DFT results

Formula & Symmetry & System & Functional & Remark & Result \\
\hline
WSi₂ (tungsten disilicide) & I4/mmm & freestanding nanowire (growth direction [100], diameter 1.65 nm), 51 atoms per repeat, as W17Si34 & RPBE on rescaled r2SCAN geometries & functionals differ widely on its moments & electronic density of states at the Fermi energy, N(EF) 0.602 states/(eV atom) \\
Ru (ruthenium) & P6₃/mmc & unsupported 1.07-nm-thick nanosheet with (0001) faces, made, 5 atomic layers, with 7.9 N atoms/nm² adsorbed in an ordered layer on the top face & r2SCAN & - & density of states at the Fermi energy per conductor atom 0.997 states/(eV atom) \\
Au & Fm-3m & free-standing 3.1 nm thick (111) film, 13 atomic layers & RPBE on rescaled r2SCAN geometries & - & electronic density of states at the Fermi energy, N(EF) 0.303 states/(eV atom) \\
IrSi & Pnma & randomly placed Si vacancies, 12.0 per 100 lattice sites, or 24% of the Si sites & PBEsol & a cell changed shape, which a film might not allow & electronic density of states at the Fermi energy, N(EF) 0.40 states/(eV atom) \\
TaC & Fm-3m & randomly placed Ti atoms on Ta sites, 12.0 per 100 lattice sites, or 24% of the Ta sites & LDA on PBEsol geometries & - & electronic density of states at the Fermi energy, N(EF) 0.28 states/(eV atom) \\
TiN (titanium nitride) & Fm-3m & random distribution of nitrogen vacancies, 5.8 per 100 lattice sites, or 12% of the N sites & PBEsol & - & electronic density of states at the Fermi energy, N(EF) 0.42 states/(eV atom) \\
Mo3Si & Pm-3n & randomly placed Si vacancies, 12.0 per 100 lattice sites, or 48% of the Si sites & LDA on PBEsol geometries & - & electronic density of states at the Fermi energy, N(EF) 0.71 states/(eV atom) \\
Ta (tantalum) & Im-3m & unsupported 0.5-nm-thick nanosheet with (100) faces, made, 3 atomic layers & r2SCAN & - & electronic density of states at the Fermi energy, N(EF) 0.785 states/(eV atom) \\